First-principles data

TiMn5Co6 (space group Immm); r2SCAN + SOC; orbital moments (spins along a, Ti) -0.009 μB; orbital moments (spins along b, Ti) -0.010 μB